Simulation summary

[DFT (PBEsol)] ZnNi5 (Cmmm), on the lattice of MgNi5: ⟨d_NN⟩ = 2.477 Å, avg. NN distance at the Zn site (12 neighbors) = 2.525 Å
[SevenNet-0 (machine-learned potential)] Fe7Pt2Co5 (P4/mmm), at 12 GPa (remark: doubtful: it relaxed to a cell whose proportions differ from the given one's by over 8%): mean atomic volume = 10.7 Å^3/atom
[r²SCAN+D3(BJ)] C9H6CrO3 (P21/m): theoretical electronic band gap = 3.35 eV
[TASK] NaLiZnSe2 (P3m1): hole effective mass (harmonic mean over directions) = 0.761 m₀
[r2SCAN meta-GGA] tetragonal Sn5SSe3Te (I4mm), at 1.5 GPa (remark: doubtful: the gap is so narrow that the bands may be crossed or inverted): theoretical smallest valence-to-conduction band gap at the same k-point = 0.141 eV
[WC] ScBi (Pm-3m): formation energy from the elements = -0.50 eV atom⁻¹
[r2SCAN meta-GGA] hexagonal NpBr3 (P6_3/m): formation energy from the elements = -2.09 eV atom⁻¹ [experiment: formation enthalpy = -725 kJ/mol (hexagonal, 298 K)]
[HSE06 hybrid DFT] Ca2Ga2O5 (Ima2), -2.4% uniaxial strain along [010]: theoretical electronic band gap = 4.11 eV
[DFT (PBEsol)] TiIr2 (Cmcm): mean atomic volume = 14.4 Å^3/atom
[GAM] orthorhombic ordered InP0.6Sb0.4 (Imm2): formation energy from the elements = -0.02 eV atom⁻¹
[r2SCAN meta-GGA] monoclinic Ni3Ag2Cu2 (C2/m): DOS within ~0.2 eV of E_F = 0.761 states/eV per atom, near-E_F spin polarization = -53.11 %, highest spin magnetic moment among all atomic sites = 0.525 Bohr magnetons
[HSE06 hybrid DFT] Pb2TiTaO6 (P4/mmm) (remark: doubtful: it includes the strain energy of another functional's geometry): formation energy from the elements = -2.25 eV atom⁻¹
[BEEF-vdW] orthorhombic MnFe3Co3Pt (Pmm2), +1.6% biaxial strain in the (010) plane: mean atomic volume = 12.7 Å^3/atom
[vdW-DF3-opt1] hexagonal Ru9Ni (P-6m2), -3.6% biaxial strain in the (0001) plane, other dimensions held: DOS within ~0.2 eV of E_F = 0.832 states/eV per atom
[DFT (PBEsol)] monoclinic Cu4HfGeO8 (C2/m): formation energy from the elements = -1.35 eV atom⁻¹
[PBEsol+U] orthorhombic HMnOCl (Cmc2_1): net spin moment = 0.00 μB/atom
[MACE-MPA-0 (machine-learned potential)] Fe2CoGe (P4/mmm): Voigt–Reuss–Hill shear modulus = 48.27 GPa, VRH-averaged elastic modulus E = 132.9 GPa, C11 = 200.9 GPa, C12 = 193.0 GPa, C13 = 145.6 GPa, C33 = 246.6 GPa
[DFT (PBEsol)] monoclinic Li2NiPbO4 (P2/m): highest spin magnetic moment among all atomic sites = 1.547 Bohr magnetons
[HSE06 hybrid DFT] MgTe (P42/mnm), +0.5% uniaxial strain along [100]: onset energy of strong light absorption (abs. coeff. 10/μm) = 4.192 eV, 589 nm reflectivity = 15.65 %, 589 nm refractive index = 2.309, k (589 nm) = 0.000, 193 nm refractive index = 2.181, k (193 nm) = 2.130
[HSE12] rhombohedral CdAlSbTe (R3m): mean atomic volume = 31.8 Å^3/atom
[PET-OMat-S (machine-learned potential)] Zr6FeCu5 (Immm): Voigt–Reuss–Hill shear modulus = 25.79 GPa, VRH-averaged elastic modulus E = 72.18 GPa, isotropic Poisson ratio (VRH) = 0.399, polycrystalline longitudinal sound velocity = 4.546 km/s, transverse acoustic velocity v_T in polycrystalline form = 1.862 km/s, Debye temperature from elastic wave velocities = 243.4 K
[PET-OMat-S (machine-learned potential)] tetragonal Rh5Ni2 (I4/mmm): K_0 = 224 GPa
[HSEsol] beta-SnS (Cmcm), -1.6% uniaxial strain along [010]: theoretical electronic band gap = 0.58 eV [experiment: unstrained SnS (phase not stated): band gap = 1.11 eV (single crystal, 77 K, indirect, infrared transmission)]
[rev-vdW-DF2] rhombohedral SnZnSi2O6 (R3): mean atomic volume = 12.8 Å^3/atom
[PBEsol+U] monoclinic VCdBr4 (C2/m), spins parallel: highest spin magnetic moment among all atomic sites = 2.608 Bohr magnetons
[N12] rhombohedral KInCl3 (R-3): K_0 = 16 GPa
[MACE-MPA-0 (machine-learned potential)] orthorhombic TiV2Mo (Immm): K_0 = 164 GPa
[r2SCAN meta-GGA] tetragonal Mn7Sn (I4/mmm) (remark: not the ground state; doubtful): C13 = 57.65 GPa, C33 = 92.61 GPa, C44 = 74.43 GPa, highest spin magnetic moment among all atomic sites = 3.900 Bohr magnetons, isotropic Poisson ratio (VRH) = 0.212, polycrystalline longitudinal sound velocity = 4.355 km/s
[DFT (PBEsol)] monoclinic WPO4F (C2/c), +2% biaxial strain in the (001) plane: mean atomic volume = 13.7 Å^3/atom
[DFT (PBEsol)] In7AlAs8 (Pmm2), on the lattice of In7AlSb8 (remark: doubtful: a control may not isolate what it is meant to, or may not be quite as described): DOS within ~0.4 eV of E_F = 0.425 states/eV per atom
[AM05] LuZrN2 (P4/mmm): Debye temperature from elastic wave velocities = 592.7 K
[GFN1-xTB (tight binding)] monoclinic Ti2CN (C2/m), +3% uniaxial strain along [100]: E(ε) − E(0) = 8.821 meV/atom, tension-positive uniaxial stress = 9.306 GPa